Relaxed structures from a DFT study of Co substituting for Al at the Σ7 (321)[-111] symmetric tilt grain boundary in CsCl-type NiAl

They can include metastable forms and reference structures, such as a clean host or a free molecule. Learned potentials proposed many of the starting structures, and made any amorphous part.

A periodic cell (Al101CoNi102, net moment 2.3 μB), relaxed in r2SCAN with the first 30 atoms held:
204
Lattice="8.267 -6.1864 0 6.6136 6.1864 0 0 0 26.4882" pbc="T T T"
Ni 4.889 -1.065 0.619
Ni 9.85 -1.065 0.619
Al 2.415 -1.02 0.623
Al 7.375 -1.02 0.623
Al 12.336 -1.02 0.623
Ni 6.543 5.121 0.619
Al 7.396 -4.945 1.087
Al 4.09 1.241 1.087
Al 9.05 1.241 1.087
Ni 1.607 1.285 1.193
Ni 6.567 1.285 1.193
Ni 11.527 1.285 1.193
Al 2.444 1.019 24.663
Al 7.404 1.019 24.663
Al 12.364 1.019 24.663
Ni 3.351 -1.249 24.97
Al 5.839 -1.201 24.968
Ni 8.311 -1.249 24.97
Al 10.8 -1.201 24.968
Ni 13.272 -1.249 24.97
Al 7.493 4.985 24.968
Ni 8.145 -5.233 25.117
Ni 4.839 0.953 25.117
Ni 9.799 0.953 25.117
Ni 6.596 -3.211 26.038
Al 9.125 -3.242 26.006
Al 5.818 2.944 26.006
Al 10.779 2.944 26.006
Ni 3.29 2.975 26.038
Ni 8.25 2.975 26.038
Ni 6.433 -2.783 2.073
Ni 11.392 -2.783 2.069
Al 3.997 -2.746 2.14
Al 8.956 -2.746 2.138
Al 5.65 3.441 2.137
Ni 8.086 3.404 2.071
Al 0.768 -0.503 2.798
Ni 3.263 -0.472 2.775
Al 5.728 -0.505 2.799
Ni 8.224 -0.474 2.779
Al 10.688 -0.504 2.797
Ni 13.184 -0.471 2.777
Ni 8.145 -4.514 3.532
Ni 4.839 1.671 3.527
Ni 9.797 1.67 3.529
Al 2.37 1.67 3.556
Al 7.33 1.669 3.558
Al 12.291 1.67 3.559
Al 7.346 -2.291 4.324
Al 12.305 -2.292 4.317
Al 8.998 3.896 4.322
Ni 4.88 -2.298 4.369
Ni 9.845 -2.301 4.358
Ni 6.532 3.89 4.359
Ni 1.575 -0.082 5.075
Al 4.05 -0.084 5.088
Ni 6.536 -0.088 5.078
Al 9.013 -0.086 5.095
Ni 11.496 -0.09 5.072
Al 13.973 -0.082 5.094
Ni 6.528 -4.06 5.866
Al 9.003 -4.072 5.867
Ni 3.219 2.125 5.857
Al 5.697 2.112 5.856
Ni 8.179 2.122 5.863
Al 10.654 2.107 5.857
Ni 3.251 -1.869 6.614
Ni 8.203 -1.864 6.617
Al 10.676 -1.854 6.638
Al 5.723 -1.848 6.65
Ni 4.899 4.314 6.606
Al 7.373 4.337 6.629
Al 12.291 0.347 7.347
Ni 8.147 -5.843 7.405
Ni 4.832 0.35 7.381
Ni 9.796 0.338 7.404
Al 2.372 0.357 7.355
Al 7.328 0.351 7.356
Al 4.045 2.56 8.149
Ni 4.871 -3.603 8.167
Al 7.357 -3.623 8.152
Ni 9.835 -3.584 8.2
Ni 6.531 2.603 8.182
Al 9.011 2.557 8.154
Ni 11.567 -1.428 8.917
Ni 8.26 4.756 8.896
Al 4.099 -1.396 8.964
Ni 6.605 -1.417 8.969
Al 9.049 -1.392 8.979
Al 5.742 4.786 8.965
Al 8.971 -5.463 9.642
Al 10.62 0.732 9.639
Ni 3.129 0.767 9.619
Al 5.654 0.762 9.605
Ni 8.08 0.786 9.608
Ni 13.045 0.762 9.599
Ni 8.238 -3.163 10.418
Al 5.76 -3.135 10.439
Ni 4.915 3.03 10.418
Ni 9.89 3.05 10.421
Al 10.706 -3.061 10.495
Al 7.39 3.127 10.493
Al 2.472 -1.013 11.388
Ni 5.043 -1.001 11.437
Al 12.434 -1.018 11.43
Al 7.492 -1.023 11.453
Al 7.386 -4.984 11.73
Ni 1.61 1.249 11.744
Al 4.083 1.189 11.749
Ni 6.545 1.222 11.723
Al 9.036 1.22 11.727
Ni 11.518 1.255 11.74
Ni 10.037 -0.942 11.895
Ni 6.718 5.237 11.928
Al 4.113 -2.879 12.741
Ni 6.601 -2.958 12.769
Ni 11.581 -2.971 12.801
Al 9.05 -2.944 12.764
Al 5.752 3.23 12.766
Ni 8.3 3.238 12.809
Ni 8.337 -5.119 13.872
Al 2.551 1.028 13.901
Al 7.5 1.048 13.869
Al 12.461 1.027 13.868
Ni 5.03 1.087 13.887
Ni 9.985 1.083 13.866
Al 5.806 -1.21 14.302
Al 10.779 -1.237 14.342
Al 7.474 4.949 14.348
Ni 8.289 -1.274 14.409
Ni 13.264 -1.283 14.434
Ni 3.349 -1.276 14.479
Ni 6.787 -3.388 15.297
Ni 3.476 2.804 15.336
Ni 8.439 2.795 15.333
Al 9.219 -3.427 15.382
Al 5.907 2.751 15.399
Al 10.876 2.761 15.367
Ni 1.673 0.487 16.034
Co 4.174 0.513 16.045
Ni 6.642 0.477 16.014
Al 9.135 0.509 16.037
Ni 11.605 0.491 16.02
Al 14.106 0.515 16.043
Ni 5.086 -1.659 16.757
Al 7.547 -1.661 16.791
Ni 10.037 -1.664 16.777
Al 2.598 -1.639 16.807
Al 12.505 -1.65 16.803
Ni 6.735 4.524 16.776
Al 5.874 -3.876 17.552
Ni 8.342 -3.878 17.606
Al 2.571 2.288 17.557
Ni 5.025 2.303 17.608
Al 7.53 2.299 17.567
Ni 9.995 2.31 17.601
Al 0.896 0.092 18.344
Ni 3.381 0.103 18.335
Al 5.849 0.096 18.32
Ni 8.332 0.09 18.313
Al 10.816 0.094 18.336
Ni 13.293 0.102 18.317
Al 4.217 -2.101 19.102
Ni 6.69 -2.111 19.093
Al 9.176 -2.103 19.104
Ni 11.65 -2.118 19.101
Al 5.866 4.08 19.1
Ni 8.345 4.071 19.1
Ni 6.663 1.873 19.848
Ni 11.626 1.881 19.846
Al 7.501 -4.323 19.879
Ni 9.973 -4.307 19.853
Al 4.195 1.864 19.891
Al 9.154 1.858 19.877
Al 2.584 -0.346 20.59
Ni 5.078 -0.335 20.64
Al 7.542 -0.348 20.588
Ni 10.036 -0.338 20.647
Al 12.502 -0.346 20.59
Ni 6.726 5.85 20.647
Al 5.866 -2.553 21.389
Ni 8.349 -2.592 21.437
Al 10.827 -2.554 21.395
Ni 5.042 3.599 21.438
Al 7.519 3.63 21.389
Ni 10 3.594 21.435
Ni 6.612 -4.753 22.153
Al 9.132 -4.788 22.212
Ni 3.303 1.43 22.163
Al 5.826 1.399 22.211
Ni 8.264 1.43 22.153
Al 10.786 1.401 22.207
Ni 1.836 -0.78 22.843
Ni 6.796 -0.778 22.843
Ni 11.757 -0.774 22.845
Al 4.259 -0.725 22.876
Al 9.217 -0.723 22.879
Al 5.912 5.466 22.881
Al 7.479 -3.126 23.729
Ni 4.996 -3.028 23.657
Ni 9.954 -3.028 23.659
Al 4.174 3.06 23.73
Al 9.134 3.058 23.728
Ni 6.65 3.16 23.657

A periodic cell (Al101CoNi102, net moment 2.1 μB), relaxed in r2SCAN with the first 30 atoms held:
204
Lattice="8.267 -6.1864 0 6.6136 6.1864 0 0 0 26.4882" pbc="T T T"
Ni 4.889 -1.065 0.619
Ni 9.85 -1.065 0.619
Al 2.415 -1.02 0.623
Al 7.375 -1.02 0.623
Al 12.336 -1.02 0.623
Ni 6.543 5.121 0.619
Al 7.396 -4.945 1.087
Al 4.09 1.241 1.087
Al 9.05 1.241 1.087
Ni 1.607 1.285 1.193
Ni 6.567 1.285 1.193
Ni 11.527 1.285 1.193
Al 2.444 1.019 24.663
Al 7.404 1.019 24.663
Al 12.364 1.019 24.663
Ni 3.351 -1.249 24.97
Al 5.839 -1.201 24.968
Ni 8.311 -1.249 24.97
Al 10.8 -1.201 24.968
Ni 13.272 -1.249 24.97
Al 7.493 4.985 24.968
Ni 8.145 -5.233 25.117
Ni 4.839 0.953 25.117
Ni 9.799 0.953 25.117
Ni 6.596 -3.211 26.038
Al 9.125 -3.242 26.006
Al 5.818 2.944 26.006
Al 10.779 2.944 26.006
Ni 3.29 2.975 26.038
Ni 8.25 2.975 26.038
Ni 6.429 -2.781 2.068
Ni 11.392 -2.782 2.072
Al 3.993 -2.744 2.138
Al 8.955 -2.744 2.137
Al 5.649 3.443 2.141
Ni 8.085 3.405 2.073
Al 0.766 -0.502 2.8
Ni 3.262 -0.471 2.777
Al 5.727 -0.499 2.797
Ni 8.222 -0.467 2.776
Al 10.685 -0.502 2.796
Ni 13.182 -0.469 2.776
Ni 8.142 -4.51 3.529
Ni 4.835 1.675 3.53
Ni 9.795 1.675 3.528
Al 2.366 1.672 3.558
Al 7.327 1.675 3.562
Al 12.287 1.675 3.554
Al 7.34 -2.282 4.316
Al 12.302 -2.285 4.324
Al 8.993 3.9 4.324
Ni 4.875 -2.289 4.358
Ni 9.834 -2.294 4.361
Ni 6.529 3.896 4.369
Ni 1.566 -0.08 5.08
Al 4.045 -0.08 5.093
Ni 6.527 -0.079 5.077
Al 9.006 -0.076 5.093
Ni 11.489 -0.075 5.065
Al 13.967 -0.077 5.093
Ni 6.522 -4.05 5.849
Al 8.997 -4.07 5.866
Ni 3.211 2.126 5.856
Al 5.69 2.12 5.864
Ni 8.174 2.132 5.871
Al 10.65 2.119 5.861
Ni 3.241 -1.866 6.617
Ni 8.196 -1.864 6.606
Al 5.711 -1.848 6.639
Al 10.67 -1.846 6.625
Ni 4.901 4.33 6.625
Al 7.366 4.342 6.65
Al 12.283 0.369 7.332
Ni 8.137 -5.848 7.406
Ni 4.829 0.344 7.396
Al 2.363 0.36 7.354
Al 7.322 0.362 7.351
Ni 9.789 0.351 7.404
Al 7.351 -3.616 8.143
Al 4.042 2.57 8.133
Ni 4.867 -3.584 8.199
Ni 9.834 -3.574 8.205
Ni 6.525 2.614 8.198
Al 9.004 2.571 8.156
Ni 6.603 -1.414 8.919
Ni 11.546 -1.408 8.861
Ni 8.25 4.78 8.937
Al 4.081 -1.383 8.973
Al 9.036 -1.39 8.963
Al 5.717 4.814 9.041
Al 8.963 -5.44 9.632
Al 5.659 0.731 9.634
Ni 3.124 0.815 9.598
Ni 8.079 0.792 9.601
Ni 13.027 0.819 9.569
Al 10.621 0.709 9.65
Ni 8.223 -3.165 10.412
Ni 4.905 2.972 10.379
Ni 9.874 3.032 10.408
Al 5.743 -3.047 10.49
Al 10.729 -2.979 10.515
Al 7.39 3.138 10.497
Co 12.511 -1.028 11.316
Al 2.542 -1.011 11.425
Al 7.5 -1.015 11.431
Al 7.36 -5.035 11.709
Al 4.079 1.203 11.731
Al 9.041 1.205 11.726
Ni 1.615 1.277 11.714
Ni 6.564 1.259 11.733
Ni 11.533 1.261 11.725
Ni 5.095 -0.948 11.889
Ni 10.096 -0.925 11.938
Ni 6.811 5.257 11.886
Al 5.721 3.304 12.715
Ni 6.641 -2.984 12.793
Ni 11.582 -2.987 12.829
Al 4.106 -2.944 12.758
Al 9.062 -2.931 12.753
Ni 8.284 3.212 12.805
Ni 8.326 -5.105 13.855
Al 2.533 1.024 13.862
Al 7.5 1.025 13.866
Al 12.457 1 13.859
Ni 5.026 1.079 13.865
Ni 9.987 1.07 13.868
Al 5.828 -1.239 14.33
Al 7.473 4.954 14.332
Ni 3.348 -1.288 14.435
Ni 8.306 -1.285 14.438
Al 10.788 -1.239 14.354
Ni 13.256 -1.287 14.459
Ni 6.786 -3.408 15.315
Ni 3.48 2.775 15.334
Ni 8.442 2.783 15.32
Al 9.224 -3.437 15.379
Al 10.879 2.747 15.38
Al 5.918 2.754 15.364
Ni 1.694 0.478 16.021
Al 4.189 0.501 16.039
Ni 6.652 0.479 16.018
Al 9.148 0.503 16.044
Ni 11.614 0.481 16.03
Al 14.109 0.504 16.038
Al 2.586 -1.667 16.799
Ni 5.081 -1.672 16.771
Al 7.545 -1.668 16.798
Ni 10.037 -1.673 16.778
Al 12.505 -1.668 16.807
Ni 6.733 4.515 16.769
Al 5.877 -3.894 17.566
Ni 8.342 -3.887 17.607
Al 2.569 2.29 17.57
Ni 5.038 2.298 17.604
Al 7.529 2.292 17.562
Ni 9.996 2.298 17.607
Al 0.903 0.084 18.335
Ni 3.38 0.086 18.317
Al 5.863 0.084 18.335
Ni 8.338 0.088 18.317
Al 10.822 0.084 18.34
Ni 13.302 0.089 18.319
Al 4.218 -2.109 19.105
Ni 6.694 -2.122 19.102
Al 9.177 -2.109 19.107
Ni 11.653 -2.123 19.105
Al 5.872 4.078 19.104
Ni 8.348 4.063 19.102
Al 7.503 -4.333 19.882
Ni 9.973 -4.315 19.855
Al 4.196 1.853 19.88
Ni 6.667 1.872 19.852
Al 9.156 1.853 19.881
Ni 11.627 1.872 19.855
Al 2.586 -0.353 20.592
Al 7.546 -0.352 20.592
Al 12.507 -0.352 20.593
Ni 5.079 -0.342 20.644
Ni 10.04 -0.341 20.647
Ni 6.733 5.845 20.644
Al 5.867 -2.559 21.392
Ni 8.349 -2.597 21.437
Al 10.827 -2.56 21.393
Ni 5.042 3.589 21.434
Al 7.52 3.627 21.391
Ni 10.002 3.589 21.435
Ni 6.613 -4.759 22.157
Al 9.133 -4.792 22.214
Ni 3.306 1.427 22.157
Al 5.826 1.395 22.212
Ni 8.266 1.427 22.156
Al 10.786 1.395 22.214
Ni 1.836 -0.782 22.843
Ni 6.797 -0.781 22.844
Ni 11.757 -0.781 22.844
Al 4.258 -0.728 22.877
Al 9.218 -0.727 22.879
Al 5.912 5.458 22.877
Al 7.48 -3.128 23.73
Ni 4.996 -3.029 23.658
Ni 9.956 -3.03 23.659
Al 4.174 3.058 23.729
Al 9.134 3.058 23.729
Ni 6.65 3.157 23.657

A slab (Al101CoNi102, net moment 2.6 μB), relaxed in r2SCAN with the first 30 atoms held:
204
Lattice="8.267 -6.1864 0 6.6136 6.1864 0 0 0 38.38" pbc="T T F"
Al 2.469 1.008 17.353
Al 7.429 1.008 17.353
Al 12.389 1.008 17.353
Ni 3.372 -1.266 17.664
Ni 8.333 -1.266 17.664
Ni 13.293 -1.266 17.664
Al 5.861 -1.213 17.665
Al 10.822 -1.213 17.665
Al 7.515 4.973 17.665
Ni 8.164 -5.253 17.869
Ni 4.858 0.933 17.869
Ni 9.818 0.933 17.869
Al 9.157 -3.253 18.703
Ni 6.627 -3.219 18.742
Al 5.85 2.933 18.703
Al 10.81 2.933 18.703
Ni 3.32 2.967 18.742
Ni 8.281 2.967 18.742
Ni 4.914 -1.077 19.807
Ni 9.875 -1.077 19.807
Al 2.439 -1.022 19.806
Al 7.399 -1.022 19.806
Al 12.36 -1.022 19.806
Ni 6.568 5.109 19.807
Al 7.417 -4.951 20.29
Al 4.11 1.235 20.29
Al 9.071 1.235 20.29
Ni 1.628 1.28 20.394
Ni 6.588 1.28 20.394
Ni 11.548 1.28 20.394
Al 2.566 0.935 6.534
Al 7.517 0.936 6.48
Al 12.482 0.935 6.493
Ni 8.306 -5.306 6.657
Ni 5.017 0.874 6.688
Ni 9.957 0.867 6.652
Al 5.91 -1.269 7.139
Al 10.869 -1.275 7.122
Al 7.554 4.921 7.115
Ni 3.417 -1.19 7.336
Ni 8.38 -1.187 7.313
Ni 13.339 -1.181 7.317
Al 9.202 -3.423 7.832
Al 5.902 2.769 7.835
Al 10.854 2.754 7.821
Ni 6.754 -3.423 7.941
Ni 3.46 2.767 7.94
Ni 8.408 2.769 7.938
Ni 1.724 0.533 8.789
Co 4.207 0.539 8.807
Al 9.166 0.534 8.794
Al 14.144 0.537 8.8
Ni 6.678 0.554 8.766
Ni 11.647 0.551 8.779
Al 2.586 -1.675 9.497
Ni 5.066 -1.712 9.459
Al 7.542 -1.678 9.49
Ni 10.033 -1.711 9.472
Al 12.504 -1.67 9.492
Ni 6.729 4.48 9.469
Al 5.903 -3.874 10.234
Al 2.611 2.291 10.22
Ni 5.098 2.316 10.246
Al 7.561 2.306 10.235
Ni 8.403 -3.876 10.26
Ni 10.053 2.304 10.258
Al 0.901 0.078 11.041
Ni 3.378 0.077 11.038
Al 5.852 0.084 11.011
Ni 8.34 0.083 11.036
Al 10.826 0.08 11.034
Ni 13.302 0.088 11.04
Al 4.231 -2.115 11.8
Ni 6.705 -2.122 11.772
Al 9.191 -2.113 11.798
Ni 11.664 -2.132 11.767
Al 5.882 4.069 11.793
Ni 8.362 4.057 11.774
Ni 10.005 -4.315 12.534
Ni 6.693 1.866 12.537
Ni 11.655 1.87 12.544
Al 7.53 -4.326 12.554
Al 4.224 1.857 12.552
Al 9.182 1.856 12.554
Al 2.592 -0.358 13.287
Al 7.549 -0.359 13.29
Al 12.509 -0.362 13.291
Ni 5.082 -0.336 13.332
Ni 10.037 -0.337 13.338
Ni 6.727 5.849 13.339
Al 5.885 -2.556 14.078
Ni 8.366 -2.601 14.127
Al 10.846 -2.559 14.077
Ni 5.058 3.586 14.126
Al 7.537 3.627 14.076
Ni 10.017 3.585 14.128
Ni 6.634 -4.759 14.834
Ni 3.328 1.426 14.834
Ni 8.287 1.426 14.835
Al 9.159 -4.795 14.893
Al 5.85 1.391 14.893
Al 10.81 1.391 14.896
Ni 1.855 -0.792 15.538
Ni 6.815 -0.789 15.542
Ni 11.775 -0.791 15.54
Al 4.278 -0.729 15.573
Al 9.237 -0.73 15.575
Al 5.931 5.459 15.577
Ni 5.027 -3.039 16.346
Ni 9.987 -3.038 16.346
Ni 6.681 3.148 16.345
Al 7.509 -3.149 16.427
Al 4.202 3.037 16.427
Al 9.162 3.037 16.428
Al 4.008 -2.751 21.327
Ni 6.446 -2.78 21.26
Al 8.968 -2.751 21.327
Ni 11.406 -2.78 21.26
Al 5.662 3.436 21.327
Ni 8.1 3.406 21.26
Al 0.785 -0.502 21.992
Ni 3.281 -0.479 21.967
Al 5.745 -0.502 21.992
Ni 8.241 -0.479 21.968
Al 10.705 -0.502 21.992
Ni 13.202 -0.479 21.967
Ni 8.153 -4.515 22.727
Ni 4.846 1.671 22.727
Ni 9.806 1.671 22.727
Al 2.381 1.669 22.752
Al 7.342 1.669 22.752
Al 12.302 1.668 22.752
Ni 4.891 -2.286 23.544
Al 7.354 -2.288 23.516
Ni 9.851 -2.286 23.544
Al 12.314 -2.288 23.516
Ni 6.544 3.9 23.544
Al 9.007 3.899 23.515
Ni 1.59 -0.087 24.286
Al 4.061 -0.08 24.293
Ni 6.55 -0.087 24.286
Al 9.021 -0.08 24.293
Ni 11.51 -0.087 24.286
Al 13.981 -0.08 24.293
Al 9 -4.068 25.035
Al 5.693 2.118 25.035
Al 10.653 2.118 25.035
Ni 6.523 -4.063 25.052
Ni 3.216 2.123 25.052
Ni 8.176 2.123 25.052
Ni 3.231 -1.849 25.814
Al 5.712 -1.846 25.832
Ni 8.191 -1.849 25.814
Al 10.672 -1.846 25.832
Ni 4.884 4.337 25.815
Al 7.365 4.34 25.832
Ni 8.176 -5.825 26.602
Al 2.396 0.36 26.588
Ni 4.869 0.362 26.602
Al 7.356 0.36 26.588
Ni 9.829 0.362 26.602
Al 12.316 0.36 26.588
Ni 4.845 -3.622 27.324
Al 7.336 -3.621 27.339
Ni 9.806 -3.622 27.324
Al 4.029 2.565 27.339
Ni 6.499 2.565 27.323
Al 8.99 2.566 27.339
Al 4.061 -1.401 28.136
Ni 6.554 -1.397 28.135
Al 9.021 -1.401 28.136
Ni 11.514 -1.397 28.135
Al 5.714 4.785 28.136
Ni 8.207 4.789 28.135
Al 9.004 -5.382 28.884
Ni 3.228 0.773 28.905
Al 5.697 0.805 28.884
Ni 8.188 0.773 28.905
Al 10.657 0.805 28.884
Ni 13.149 0.773 28.905
Al 5.677 -3.171 29.576
Ni 8.15 -3.156 29.598
Al 10.637 -3.171 29.576
Ni 4.843 3.03 29.598
Al 7.33 3.016 29.576
Ni 9.803 3.03 29.598
Ni 4.909 -0.939 30.438
Ni 9.87 -0.939 30.438
Ni 6.563 5.247 30.438
Al 2.399 -0.943 30.556
Al 7.359 -0.943 30.556
Al 12.319 -0.943 30.556
Ni 1.572 1.298 31.058
Ni 6.533 1.298 31.058
Ni 11.493 1.298 31.058
Al 7.365 -4.97 31.259
Al 4.058 1.216 31.259
Al 9.018 1.216 31.259
Ni 6.455 -2.831 31.721
Ni 11.415 -2.831 31.722
Ni 8.109 3.356 31.721
Al 4.021 -2.767 31.886
Al 8.981 -2.767 31.886
Al 5.675 3.419 31.886

A slab (Al101CoNi102, net moment 2.4 μB), relaxed in r2SCAN with the first 30 atoms held:
204
Lattice="8.267 -6.1864 0 6.6136 6.1864 0 0 0 38.38" pbc="T T F"
Al 2.469 1.008 17.353
Al 7.429 1.008 17.353
Al 12.389 1.008 17.353
Ni 3.372 -1.266 17.664
Ni 8.333 -1.266 17.664
Ni 13.293 -1.266 17.664
Al 5.861 -1.213 17.665
Al 10.822 -1.213 17.665
Al 7.515 4.973 17.665
Ni 8.164 -5.253 17.869
Ni 4.858 0.933 17.869
Ni 9.818 0.933 17.869
Al 9.157 -3.253 18.703
Ni 6.627 -3.219 18.742
Al 5.85 2.933 18.703
Al 10.81 2.933 18.703
Ni 3.32 2.967 18.742
Ni 8.281 2.967 18.742
Ni 4.914 -1.077 19.807
Ni 9.875 -1.077 19.807
Al 2.439 -1.022 19.806
Al 7.399 -1.022 19.806
Al 12.36 -1.022 19.806
Ni 6.568 5.109 19.807
Al 7.417 -4.951 20.29
Al 4.11 1.235 20.29
Al 9.071 1.235 20.29
Ni 1.628 1.28 20.394
Ni 6.588 1.28 20.394
Ni 11.548 1.28 20.394
Al 2.546 0.943 6.488
Al 7.507 0.943 6.488
Al 12.467 0.943 6.488
Ni 8.288 -5.304 6.647
Ni 4.981 0.883 6.647
Ni 9.941 0.883 6.647
Al 5.889 -1.258 7.115
Al 10.849 -1.258 7.115
Al 7.542 4.929 7.114
Ni 3.403 -1.179 7.312
Ni 8.363 -1.179 7.312
Ni 13.324 -1.179 7.312
Al 9.189 -3.422 7.821
Al 5.882 2.764 7.821
Al 10.843 2.764 7.821
Ni 6.74 -3.413 7.938
Ni 3.433 2.773 7.938
Ni 8.393 2.773 7.938
Al 4.209 0.54 8.791
Al 9.169 0.54 8.791
Al 14.129 0.54 8.791
Ni 1.72 0.553 8.776
Ni 6.68 0.553 8.776
Ni 11.64 0.553 8.776
Al 2.571 -1.677 9.488
Ni 5.059 -1.708 9.464
Al 7.531 -1.677 9.488
Ni 10.02 -1.708 9.464
Al 12.492 -1.677 9.488
Ni 6.713 4.478 9.464
Al 5.896 -3.88 10.235
Al 2.589 2.306 10.235
Al 7.549 2.306 10.235
Ni 8.391 -3.879 10.258
Ni 5.084 2.307 10.258
Ni 10.044 2.307 10.258
Al 0.907 0.08 11.031
Ni 3.385 0.081 11.032
Al 5.868 0.08 11.031
Ni 8.345 0.081 11.032
Al 10.828 0.08 11.031
Ni 13.305 0.081 11.032
Al 4.228 -2.114 11.799
Ni 6.705 -2.129 11.773
Al 9.189 -2.115 11.799
Ni 11.665 -2.129 11.773
Al 5.882 4.072 11.799
Ni 8.358 4.057 11.773
Ni 9.999 -4.316 12.544
Ni 6.692 1.87 12.544
Ni 11.653 1.87 12.544
Al 7.527 -4.33 12.554
Al 4.22 1.856 12.554
Al 9.18 1.856 12.554
Al 2.592 -0.36 13.29
Al 7.552 -0.36 13.29
Al 12.512 -0.36 13.29
Ni 5.08 -0.337 13.335
Ni 10.04 -0.337 13.335
Ni 6.733 5.85 13.335
Al 5.885 -2.558 14.078
Ni 8.365 -2.602 14.127
Al 10.845 -2.558 14.078
Ni 5.058 3.584 14.127
Al 7.538 3.629 14.078
Ni 10.018 3.584 14.127
Ni 6.634 -4.76 14.834
Ni 3.327 1.426 14.835
Ni 8.287 1.426 14.834
Al 9.156 -4.796 14.897
Al 5.85 1.391 14.897
Al 10.81 1.39 14.897
Ni 1.854 -0.791 15.539
Ni 6.814 -0.791 15.54
Ni 11.774 -0.791 15.539
Al 4.277 -0.73 15.575
Al 9.237 -0.73 15.575
Al 5.93 5.457 15.575
Ni 5.026 -3.039 16.346
Ni 9.987 -3.038 16.346
Ni 6.68 3.148 16.346
Al 7.508 -3.149 16.428
Al 4.202 3.037 16.428
Al 9.162 3.037 16.428
Al 4.009 -2.751 21.327
Ni 6.447 -2.78 21.262
Ni 11.407 -2.78 21.261
Al 8.969 -2.75 21.328
Al 5.662 3.436 21.327
Ni 8.101 3.406 21.26
Al 0.785 -0.501 21.991
Ni 3.281 -0.479 21.967
Al 5.745 -0.502 21.993
Ni 8.241 -0.479 21.969
Al 10.705 -0.502 21.992
Ni 13.201 -0.48 21.966
Ni 8.153 -4.514 22.725
Ni 4.844 1.672 22.725
Ni 9.805 1.672 22.726
Al 2.38 1.669 22.751
Al 7.34 1.668 22.752
Al 12.301 1.668 22.752
Ni 4.891 -2.285 23.543
Al 7.355 -2.286 23.516
Ni 9.852 -2.284 23.547
Al 12.314 -2.286 23.516
Ni 6.544 3.902 23.542
Al 9.007 3.899 23.516
Ni 1.587 -0.086 24.286
Al 4.059 -0.079 24.293
Ni 6.548 -0.087 24.29
Al 9.02 -0.079 24.297
Ni 11.506 -0.087 24.285
Al 13.978 -0.079 24.29
Ni 6.522 -4.059 25.048
Al 8.999 -4.066 25.034
Ni 3.214 2.128 25.047
Al 5.692 2.119 25.034
Ni 8.173 2.126 25.05
Al 10.651 2.117 25.035
Ni 3.232 -1.85 25.813
Al 5.711 -1.847 25.834
Ni 8.193 -1.85 25.823
Al 10.677 -1.841 25.843
Ni 4.888 4.337 25.817
Al 7.365 4.341 25.832
Ni 8.173 -5.825 26.593
Al 2.394 0.361 26.584
Ni 4.87 0.359 26.601
Al 7.355 0.363 26.59
Ni 9.828 0.36 26.612
Al 12.313 0.362 26.582
Ni 4.843 -3.621 27.324
Al 7.334 -3.619 27.337
Ni 9.805 -3.615 27.322
Al 4.027 2.566 27.33
Ni 6.497 2.568 27.324
Al 8.989 2.567 27.336
Al 4.057 -1.4 28.138
Ni 6.552 -1.394 28.143
Al 9.019 -1.398 28.147
Al 5.711 4.791 28.139
Ni 8.203 4.791 28.135
Ni 11.523 -1.391 28.156
Al 9.005 -5.378 28.875
Ni 3.228 0.779 28.893
Al 5.694 0.809 28.886
Ni 8.183 0.783 28.899
Al 10.661 0.797 28.892
Ni 13.15 0.789 28.878
Al 5.668 -3.175 29.58
Ni 8.138 -3.163 29.599
Al 10.631 -3.168 29.568
Ni 4.834 3.024 29.583
Al 7.33 3.016 29.573
Ni 9.802 3.027 29.592
Ni 4.905 -0.934 30.443
Ni 6.564 5.256 30.42
Ni 9.875 -0.94 30.456
Co 12.346 -0.934 30.519
Al 2.392 -0.94 30.55
Al 7.362 -0.938 30.56
Ni 1.561 1.303 31.052
Ni 6.517 1.313 31.063
Ni 11.484 1.269 31.058
Al 7.336 -5.001 31.242
Al 4.04 1.239 31.249
Al 9.009 1.215 31.267
Ni 6.46 -2.839 31.718
Ni 11.407 -2.777 31.686
Ni 8.1 3.36 31.718
Al 5.651 3.478 31.846
Al 4.021 -2.784 31.873
Al 8.979 -2.766 31.883
